Relaxed structures from a DFT study of atomic I adsorbed on Si-terminated NbSi2(10-12) precovered with 13.7 Si per nm²

They can include metastable forms and reference structures, such as a clean host or a free molecule. Learned potentials proposed many of the starting structures, and made any amorphous part.

A slab (INb27Si81), relaxed in rev-vdW-DF2 with the first 45 atoms held:
109
Lattice="14.3393 0 0 -4.658 10.7008 0 0 0 25" pbc="T T F"
Si 10.837 1.617 6
Si 6.56 2.243 6.037
Si -0.275 5.184 6
Si 9.787 5.81 6.037
Si 2.952 8.751 6
Si -1.325 9.377 6.037
Si 13.782 0.504 6.487
Si 2.67 4.071 6.487
Si 5.897 7.638 6.487
Nb 8.364 0.541 6.881
Si 4.105 1.081 6.863
Nb 11.592 4.108 6.881
Si 7.332 4.648 6.863
Nb 0.479 7.674 6.881
Si 10.559 8.215 6.863
Nb 0.284 2.986 7.313
Nb 3.511 6.553 7.313
Nb 6.738 10.12 7.313
Nb 1.702 0.082 7.744
Nb 4.929 3.648 7.744
Nb 8.156 7.215 7.744
Si 9.119 3.031 7.763
Si -1.993 6.598 7.763
Si 1.234 10.165 7.763
Si 12.238 1.901 8.138
Si 1.126 5.468 8.138
Si 4.353 9.035 8.138
Si 6.803 2.023 8.588
Si 2.526 2.649 8.626
Si 10.03 5.59 8.588
Si 5.753 6.216 8.626
Si -1.082 9.157 8.588
Si 8.981 9.783 8.626
Si 9.748 0.911 9.076
Si -1.364 4.478 9.076
Si 1.863 8.045 9.076
Nb 4.331 0.947 9.47
Si 0.071 1.487 9.451
Nb 7.558 4.514 9.47
Si 3.298 5.054 9.451
Nb 10.785 8.081 9.47
Si 6.525 8.621 9.451
Nb 10.589 3.393 9.901
Nb -0.523 6.96 9.901
Nb 2.704 10.526 9.901
Nb 11.999 0.481 10.34
Si 5.08 3.426 10.308
Nb 0.886 4.066 10.345
Si 8.326 7.015 10.329
Nb 4.113 7.63 10.305
Si -2.806 10.548 10.325
Si 8.212 2.292 10.677
Si 11.465 5.839 10.71
Si 0.317 9.42 10.712
Si 5.934 5.971 11.133
Si 2.78 2.436 11.174
Si 12.853 3.048 11.156
Si 1.728 6.649 11.173
Si 9.235 9.552 11.18
Si 4.94 10.183 11.169
Si 9.011 4.891 11.598
Si 5.723 1.34 11.672
Si -2.132 8.411 11.667
Nb 0.311 1.322 12.114
Si 10.388 1.917 12.091
Nb 3.529 4.95 12.059
Si -0.743 5.495 12.122
Nb 6.741 8.48 12.137
Si 2.54 9.043 12.158
Nb 3.335 0.24 12.438
Nb 6.579 3.795 12.402
Nb 9.761 7.345 12.526
Nb 7.978 0.926 12.883
Si 1.212 3.769 12.881
Nb 11.202 4.429 12.935
Si 4.229 7.475 12.891
Si 12.089 0.179 12.977
Nb 0.086 8.025 12.955
Si 7.461 6.145 13.068
Si 4.273 2.695 13.257
Si -3.572 9.69 13.359
Si 12.785 2.485 13.554
Si 8.844 3.343 13.55
Si 1.057 10.393 13.553
Si 1.702 6.021 13.699
Si -2.229 6.78 13.744
Si 5.141 10.042 13.807
Si 1.638 1.891 14.426
Si 8.425 8.718 14.374
Si 4.268 5.638 14.519
Si 5.975 7.626 14.612
Si 13.974 0.368 14.757
Si -1.511 9.776 14.751
Si 6.765 4.84 14.958
Si 8.926 6.248 15.072
Si 3.912 1.335 15.229
Si 0.783 4.117 15.269
Si 8.845 1.808 15.381
Si 12.604 3.983 15.391
Si 1.296 7.782 15.36
Si 6.668 0.858 15.458
Si 10.05 4.141 15.532
Si 10.836 0.574 15.742
Si -1.101 7.658 15.667
Si 2.383 5.748 16.154
Si 5.147 9.183 16.215
Si 2.737 9.461 16.284
Si 12.845 1.716 16.418
I 2.168 9.289 18.724

A slab (INb27Si81), relaxed in rev-vdW-DF2 with the first 45 atoms held:
109
Lattice="14.3393 0 0 -4.658 10.7008 0 0 0 25" pbc="T T F"
Si 10.837 1.617 6
Si 6.56 2.243 6.037
Si -0.275 5.184 6
Si 9.787 5.81 6.037
Si 2.952 8.751 6
Si -1.325 9.377 6.037
Si 13.782 0.504 6.487
Si 2.67 4.071 6.487
Si 5.897 7.638 6.487
Nb 8.364 0.541 6.881
Si 4.105 1.081 6.863
Nb 11.592 4.108 6.881
Si 7.332 4.648 6.863
Nb 0.479 7.674 6.881
Si 10.559 8.215 6.863
Nb 0.284 2.986 7.313
Nb 3.511 6.553 7.313
Nb 6.738 10.12 7.313
Nb 1.702 0.082 7.744
Nb 4.929 3.648 7.744
Nb 8.156 7.215 7.744
Si 9.119 3.031 7.763
Si -1.993 6.598 7.763
Si 1.234 10.165 7.763
Si 12.238 1.901 8.138
Si 1.126 5.468 8.138
Si 4.353 9.035 8.138
Si 6.803 2.023 8.588
Si 2.526 2.649 8.626
Si 10.03 5.59 8.588
Si 5.753 6.216 8.626
Si -1.082 9.157 8.588
Si 8.981 9.783 8.626
Si 9.748 0.911 9.076
Si -1.364 4.478 9.076
Si 1.863 8.045 9.076
Nb 4.331 0.947 9.47
Si 0.071 1.487 9.451
Nb 7.558 4.514 9.47
Si 3.298 5.054 9.451
Nb 10.785 8.081 9.47
Si 6.525 8.621 9.451
Nb 10.589 3.393 9.901
Nb -0.523 6.96 9.901
Nb 2.704 10.526 9.901
Nb 12.003 0.478 10.314
Si 5.08 3.428 10.308
Nb 0.888 4.068 10.343
Si 8.324 7.015 10.331
Nb 4.115 7.636 10.326
Si -2.805 10.549 10.315
Si 8.214 2.271 10.703
Si 11.464 5.839 10.705
Si 0.314 9.425 10.7
Si 12.856 3.042 11.094
Si 5.941 5.979 11.146
Si 2.792 2.441 11.175
Si 1.728 6.643 11.164
Si 9.242 9.543 11.171
Si 4.934 10.171 11.195
Si 9.002 4.889 11.607
Si -2.135 8.406 11.648
Si 5.751 1.337 11.675
Nb 0.324 1.323 12.12
Si 10.43 1.88 12.139
Nb 3.534 4.959 12.068
Si -0.745 5.503 12.119
Si 2.488 9.043 12.11
Nb 6.746 8.504 12.184
Nb 3.333 0.232 12.419
Nb 6.581 3.789 12.402
Nb 9.769 7.339 12.512
Si 12.253 0.232 12.891
Si 1.238 3.766 12.879
Nb 11.198 4.442 12.948
Si 4.219 7.492 12.926
Nb 0.079 8.031 12.916
Nb 8.003 0.848 12.967
Si 7.46 6.154 13.096
Si 4.281 2.69 13.257
Si -3.538 9.659 13.343
Si 12.848 2.602 13.451
Si 8.846 3.297 13.535
Si 0.999 10.432 13.564
Si 1.685 6.015 13.672
Si -2.222 6.802 13.753
Si 5.442 10.289 13.879
Si 8.482 8.662 14.392
Si 1.525 1.944 14.491
Si 4.337 5.622 14.533
Si 5.973 7.718 14.631
Si -1.528 9.765 14.744
Si 13.99 0.293 14.756
Si 6.735 4.754 14.931
Si 3.76 1.353 15.209
Si 8.743 6.263 15.192
Si 1.442 7.861 15.202
Si 3.281 9.473 15.209
Si 0.759 4.179 15.282
Si 12.572 4.007 15.367
Si 6.662 0.722 15.548
Si 8.732 1.916 15.506
Si 9.99 4.194 15.512
Si -0.992 7.672 15.636
Si 10.559 0.502 16.046
Si 2.435 5.814 16.139
Si 12.614 1.689 16.157
Si 5.166 8.975 16.569
I -0.539 1.714 18.364

A slab (INb27Si81), relaxed in rev-vdW-DF2 with the first 45 atoms held:
109
Lattice="14.3393 0 0 -4.658 10.7008 0 0 0 25" pbc="T T F"
Si 10.837 1.617 6
Si 6.56 2.243 6.037
Si -0.275 5.184 6
Si 9.787 5.81 6.037
Si 2.952 8.751 6
Si -1.325 9.377 6.037
Si 13.782 0.504 6.487
Si 2.67 4.071 6.487
Si 5.897 7.638 6.487
Nb 8.364 0.541 6.881
Si 4.105 1.081 6.863
Nb 11.592 4.108 6.881
Si 7.332 4.648 6.863
Nb 0.479 7.674 6.881
Si 10.559 8.215 6.863
Nb 0.284 2.986 7.313
Nb 3.511 6.553 7.313
Nb 6.738 10.12 7.313
Nb 1.702 0.082 7.744
Nb 4.929 3.648 7.744
Nb 8.156 7.215 7.744
Si 9.119 3.031 7.763
Si -1.993 6.598 7.763
Si 1.234 10.165 7.763
Si 12.238 1.901 8.138
Si 1.126 5.468 8.138
Si 4.353 9.035 8.138
Si 6.803 2.023 8.588
Si 2.526 2.649 8.626
Si 10.03 5.59 8.588
Si 5.753 6.216 8.626
Si -1.082 9.157 8.588
Si 8.981 9.783 8.626
Si 9.748 0.911 9.076
Si -1.364 4.478 9.076
Si 1.863 8.045 9.076
Nb 4.331 0.947 9.47
Si 0.071 1.487 9.451
Nb 7.558 4.514 9.47
Si 3.298 5.054 9.451
Nb 10.785 8.081 9.47
Si 6.525 8.621 9.451
Nb 10.589 3.393 9.901
Nb -0.523 6.96 9.901
Nb 2.704 10.526 9.901
Nb 11.998 0.48 10.325
Si 5.084 3.431 10.311
Si 8.327 7.009 10.328
Nb 4.114 7.638 10.334
Si -2.807 10.55 10.319
Nb 0.889 4.062 10.36
Si 8.214 2.276 10.7
Si 11.455 5.84 10.701
Si 0.313 9.428 10.697
Si 5.943 5.973 11.145
Si 1.733 6.646 11.121
Si 2.802 2.435 11.158
Si 12.859 3.053 11.158
Si 9.241 9.544 11.174
Si 4.931 10.165 11.188
Si 9.01 4.883 11.611
Si 5.753 1.338 11.666
Si -2.149 8.415 11.654
Nb 0.309 1.318 12.13
Si 10.415 1.9 12.108
Nb 3.541 4.953 12.071
Si -0.753 5.508 12.111
Si 2.479 9.047 12.095
Nb 6.743 8.483 12.158
Nb 3.329 0.238 12.426
Nb 6.589 3.787 12.406
Nb 9.767 7.339 12.512
Si 12.222 0.188 12.899
Si 1.29 3.693 12.912
Nb 11.213 4.429 12.928
Si 4.197 7.47 12.945
Nb 0.068 8.046 12.912
Nb 7.994 0.857 12.961
Si 7.478 6.147 13.092
Si 4.286 2.682 13.258
Si -3.551 9.672 13.379
Si 8.864 3.297 13.536
Si 1.584 6.021 13.478
Si 12.783 2.499 13.575
Si 0.995 10.441 13.561
Si -2.239 6.795 13.75
Si 5.344 10.133 13.818
Si 8.482 8.681 14.378
Si 1.578 1.89 14.494
Si 4.468 5.556 14.503
Si 6.005 7.668 14.613
Si 13.963 0.339 14.787
Si -1.521 9.743 14.754
Si 6.796 4.736 14.955
Si 3.821 1.323 15.213
Si 8.802 6.274 15.179
Si 1.506 7.808 15.158
Si 3.266 9.507 15.206
Si 0.787 4.142 15.282
Si -1.734 4.02 15.402
Si 6.693 0.776 15.537
Si 8.797 1.931 15.508
Si 10.056 4.196 15.5
Si -0.963 7.638 15.618
Si 10.771 0.638 15.798
Si 2.511 5.755 15.951
Si 12.812 1.735 16.386
Si 5.298 9.149 16.392
I 3.07 5.796 18.393
